GaPd2Mn, thin (100)-oriented layer, thickness ≈ 8 Å, indexed as {110} in the underlying tetragonal cell, In substituted for the outermost Ga
functional: r²SCAN
net magnetic moment μ: 1.16 μB per atom

(010)-oriented Au4Pd3 surface [Immm], 7.9 Å thick layer
functional: MACE-MPA-0 (machine-learned potential)
surface energy: 1.28 J m⁻²

Ca4Bi4O8IBr3 [Cm]
functional: HSE06
Br–neighbour distance averaged over the 22 closest atoms: 3.788 angstrom

(101)-oriented Fe3Ta2Zr surface [P4/mmm], 11.6 Å thick layer
functional: mTASK
work function φ: 3.39 eV

Sn4Te5 [P-3m1], substitutional sulfur on the tellurium site (STe) (site 1 of 3), 20% S substitution
functional: v2-sregTM
DOS near E_F (about ±0.4 eV): 0.443 states/eV per atom

CuIrHfSc [F-43m]
functional: rev-vdW-DF2
remark: doubtful: it includes the strain energy of another functional's geometry
E_f: -0.66 eV atom⁻¹

TiHfP [P31m], substitutional manganese on the hafnium site (MnHf), 1 out of 9
functional: r²SCAN
energy of substitution: 1.60 eV

braggite Pt3PdS4, neutral palladium antisite on the sulfur site (PdS), relative to the pure elements, supercell of 32 atoms
functional: optB88-vdW
defect formation enthalpy ΔH_f: 2.99 eV